Calculated properties

We ran RPBE//rev-vdW-DF2 on dissociation of adsorbed CN into C* and N* on Ni(111) (remark: not checked against measurements) and found that its surface reaction energy ΔE, each adsorbate in its own cell is 0.55 eV.

When the reaction SiH2Cl* → SiH* + HCl(g) (elimination from an adsorbed fragment; the group's Cl leaves with one of its own H atoms) at two bonded surface atoms (Si-SiH2Cl and Si-H) on otherwise H-covered Si(110) (1.25 nm² cell) is calculated with HSE06-D3(BJ)//r²SCAN+rVV10 (remark: not checked against measurements), the reaction energy to the separated products is 2.96 eV, the E_rxn, adsorbed final state, no desorption is 2.67 eV and the ΔE_des of the gaseous product is 0.28 eV.

We ran RPBE//r²SCAN+rVV10 on the reaction MoO2Cl2 → MoOCl2* + O* (dissociative adsorption) on clean (110) surface of Mo (1.12 nm² slab cell) (remark: not checked against measurements; other bonds change too) and found that its E_rxn (product vs. separated reactants) is -2.93 eV.

When the reaction HfCp2Cl2 → Hf(C5H5)2Cl* + Cl* (HfCp2Cl2 = dichlorobis(cyclopentadienyl)hafnium) at a full inhibitor layer of bis(dimethylamino)dimethylsilane (bound by SiMe2(NMe2)2 → SiC4H12N* + C2H6N*; 1.3 per nm²) on W(110) (clean surface) (lateral cell area: 1.48 nm²) is calculated with r²SCAN+rVV10 (remark: not checked against measurements; a product has no bond to the surface, and might desorb; the inhibitors move aside, over an unknown barrier), the final-state energy with products adsorbed, relative to reactants at infinite separation is 0.47 eV.

We ran r²SCAN+rVV10//rev-vdW-DF2 on HCHO* -> CH2* + O* on RhSi(011) with the MnP structure, Si-terminated, in the b < a < c setting (remark: not checked against measurements) and found that its surface reaction energy ΔE, each adsorbate in its own cell is 0.37 eV.

We ran HSE06-D3(BJ)//r²SCAN+rVV10 on the reaction O-Hf(C5H5)(NMe2)2* + H2 → O-HfH(C5H5)(NMe2)* + HNMe2 (co-reactant's ligand exchange; following O-H* + HfCp(NMe2)3 → O-Hf(C5H5)(NMe2)2* + HNMe2; the grafted Hf is bonded to one O of the surface) on α-cristobalite SiO2(101) terminated by 4.9 non-geminal single silanol groups per nm² (1.63 nm² slab cell) (remark: not checked against measurements; other bonds change too) and found that its reaction energy after desorption of the gaseous product, relative to the separated reactants is 0.90 eV, its E_rxn with the gaseous product still adsorbed, relative to the separated reactants is -0.02 eV and its ΔE_des of the gaseous product is 0.92 eV.

When the etch step *RuCl2 + *Cl → RuCl3(g) (the Ru is an adatom, and takes Cl from the terrace) on Ru(0001) with its terrace covered by 6.0 Cl per nm² (lateral cell area of 1.01 nm²) is calculated with rev-vdW-DF2//r²SCAN+rVV10 (remark: not checked against measurements), the reaction energy, final state the adsorbed product in its most stable form found is -0.21 eV.

When the reaction Me-amd* → CH3NC(CH3)NCH2* + H* on Co/Si-terminated CoSi(100) (Me-amd: N,N'-dimethylacetamidinate) is calculated with RPBE//rev-vdW-DF2 (remark: not checked against measurements), the surface reaction energy ΔE, each adsorbate in its own cell is 0.50 eV.

We ran ωB97M-V//r²SCAN+rVV10 on the reaction MoOCl4 → MoOCl3* + Cl* on amorphous MoO3 with an OH density of 4.1 nm⁻², as a model of native Mo oxide (lateral cell area: 1.46 nm²) (remark: not checked against measurements; one patch of a glass that a learned potential made) and found that its final-state energy with products adsorbed, relative to reactants at infinite separation is -0.85 eV.

When the reaction C2H6* → 2 CH3* on Si-terminated C49-TiSi2(021) (axes a < c < b) is calculated with r²SCAN+rVV10//rev-vdW-DF2 (remark: not checked against measurements), the surface reaction energy ΔE, each adsorbate in its own cell is -1.27 eV.

We ran optB88-vdW//r²SCAN+rVV10 on the reaction AsH3 → AsH2* + H* on OH-terminated amorphous HfO2 (6.7 OH nm⁻²) (lateral cell area: 1.19 nm²) (remark: not checked against measurements; one patch of a glass that a learned potential made) and found that its final-state energy with products adsorbed, relative to reactants at infinite separation is 1.32 eV.

When the reaction MoONCl3* + H* → MoONCl2* + HCl* on Mo/N-terminated β-Mo2N(001) is calculated with optB88-vdW//rev-vdW-DF2 (remark: this method puts whole depositions too far uphill), the surface reaction energy ΔE, each adsorbate in its own cell is 0.52 eV.

When the step in which adsorbed CHCHCHCO and adsorbed O react to give adsorbed CCHCHCO and adsorbed OH on Rh(111) is calculated with r²SCAN+rVV10//rev-vdW-DF2 (remark: not checked against measurements; the slab's lower magnetic state isn't used), the surface reaction energy ΔE, each adsorbate in its own cell is -0.07 eV.

We ran rev-vdW-DF2//r²SCAN+rVV10 on the reaction Ru(acac)3 → Ru(acac)2* + acac* (Ru(acac)3 = tris(acetylacetonato)ruthenium) on OH-terminated amorphous TiO2 (4.1 OH nm⁻²) (lateral cell area: 1.46 nm²) (remark: not checked against measurements; one patch of a glass that a learned potential made) and found that its final-state energy with products adsorbed, relative to reactants at infinite separation is -0.66 eV.

We ran rev-vdW-DF2//r²SCAN+rVV10 on the reaction H* + H* → H2(g) (recombinative desorption) at the two atoms of one dimer (Si-H and Si-H) on otherwise clean Si0.5Ge0.5(001)-(2×1) coherently strained to Si (−2.0% strain) (2.36 nm² slab cell) (remark: not checked against measurements; one random arrangement of the alloy) and found that its reaction energy to the separated products is 1.68 eV, its E_rxn, adsorbed final state, no desorption is 1.62 eV and its ΔE_des of the gaseous product is 0.06 eV.

We ran r²SCAN+rVV10//rev-vdW-DF2 on the surface reaction CHNH_ads → CNH_ads + H_ads on Ti5Si3(0001), Si/Ti termination (remark: not checked against measurements; run without spin, with rev-vdW-DF2's change with spin added; the program warned about an electronic state) and found that its surface reaction energy ΔE, each adsorbate in its own cell is -0.65 eV.

When the reaction N-H* + Ru(EtCp)2 → N-Ru(EtCp)* + EtCpH (Ru(EtCp)2 = bis(ethylcyclopentadienyl)ruthenium) at a full inhibitor layer of acetic acid (bound by AcOH + NH2* → C2H3O2* + NH3; 4.3 per nm²) on amorphous Si3N4 with 4.3 NH2 and 4.3 NH per nm² (1.16 nm² cell) is calculated with HSE06-D3(BJ)//r²SCAN+rVV10 (remark: not checked against measurements; its edge-sharing tetrahedra may be unusually reactive; one patch of a glass that a learned potential made; the slab has a lower form), the final-state energy with products adsorbed, relative to reactants at infinite separation is 1.67 eV and the overall energy change of reaction from isolated reactants to isolated products is 2.25 eV.

When the reaction Ir(Cp)* → Ir(cyclo[CCHCHCHCH])* + H* on Ir(211) is calculated with r²SCAN+rVV10//rev-vdW-DF2 (remark: this method puts whole depositions too far uphill), the surface reaction energy ΔE, each adsorbate in its own cell is -0.32 eV.

We ran r²SCAN+rVV10//rev-vdW-DF2 on the reaction Ru(CH3C(O)CC(CH3)O)(acac)2* → Ru(acac)2* + CH3C(O)CC(CH3)O* on Ru/Si-terminated CsCl-type RuSi(110) (acac: acetylacetonate) (remark: this method puts whole depositions too far uphill) and found that its surface reaction energy ΔE, each adsorbate in its own cell is -0.25 eV.

When N loss from TiHNCl* to give TiHCl* and N* on N/Ti-terminated TiN(100) is calculated with optB88-vdW//rev-vdW-DF2 (remark: this method puts whole depositions too far uphill), the surface reaction energy ΔE, each adsorbate in its own cell is 2.91 eV.

We ran RPBE//rev-vdW-DF2 on I atom transfer from adsorbed TaI3 to the Al-terminated Al3Ta(110) surface, leaving TaI2* (remark: this method puts whole depositions too far uphill) and found that its surface reaction energy ΔE, each adsorbate in its own cell is -0.15 eV.

When the reaction C2H5O* + H2 → C2H6O + H* at a full inhibitor layer of iodoethane (bound by EtI + H* → C2H5* + HI; 4.5 per nm²) on OH-terminated amorphous Al2O3 (7.2 OH nm⁻²) (lateral cell area: 1.11 nm²) is calculated with rev-vdW-DF2//r²SCAN+rVV10 (remark: r2SCAN+rVV10 missed its lab check on layers' densities and losses; one patch of a glass that a learned potential made; the slab has a lower form), the final-state energy with products adsorbed, relative to reactants at infinite separation is 1.49 eV, the overall energy change of reaction from isolated reactants to isolated products is 1.97 eV and the gaseous product desorption energy is 0.48 eV.

We ran r²SCAN+rVV10//rev-vdW-DF2 on the reaction CH2NH* → CH2* + NH* on Si-terminated CoSi2(111) (remark: not checked against measurements) and found that its surface reaction energy ΔE, each adsorbate in its own cell is 0.39 eV.

We ran r²SCAN+rVV10//rev-vdW-DF2 on SiH2Br* → SiH2* + Br* on Si-terminated TiSi(210) (b < c < a) (remark: not checked against measurements) and found that its surface reaction energy ΔE, each adsorbate in its own cell is -0.14 eV.

We ran optB88-vdW//r²SCAN+rVV10 on the reaction O-H* + Ru(EtCp)(dmpd) → O-Ru(EtCp)* + Hdmpd (Ru(EtCp)(dmpd) = (2,4-dimethylpentadienyl)(ethylcyclopentadienyl)ruthenium) on amorphous Ta2O5 with 4.7 OH per nm² (1.27 nm² cell) (remark: not checked against measurements; one patch of a glass that a learned potential made; the slab has a lower form) and found that its final-state energy with products adsorbed, relative to reactants at infinite separation is -1.23 eV, its overall energy change of reaction from isolated reactants to isolated products is 0.76 eV, its reaction energy from the separated reactants to the separated products, with the surface annealed is -0.08 eV and its gaseous product desorption energy is 1.99 eV.

When the bond-breaking step that turns adsorbed SiFI2 into adsorbed SiI2 plus fluorine adatom on Ni/Si-terminated NiSi(111) is calculated with r²SCAN+rVV10//rev-vdW-DF2 (remark: not checked against measurements; the surface itself rearranges; a bond is so stretched that an adsorbate may be little more than its pieces), the surface reaction energy ΔE, each adsorbate in its own cell is -0.89 eV.

When the reaction Si-N + NH3 → Si-NH2 + H-N of one molecule with one Si-N bond in amorphous hydrogenated silicon nitride (SiN:H) with 20 atomic percent hydrogen (simulation cell Si44N62H26) (scission of a representative 1.75 Å bond, with 4 N around the attacked silicon and 3 Si around the leaving nitrogen, whose other bonds lie 116° and 125° from it) is calculated with r²SCAN+rVV10 (remark: this method missed its lab check on reaction energies; the glass is a bond-switching model; the attacked bond doesn't fully break), the E(product) − E(empty glass) − E(free molecule) is 1.93 eV.

When the surface reaction RhH(PF3)4_ads → Rh(PF3)4_ads + H_ads on RhAl(110), Al/Rh termination is calculated with rev-vdW-DF2 (remark: this method puts whole depositions too far uphill), the surface reaction energy ΔE, each adsorbate in its own cell is -1.43 eV.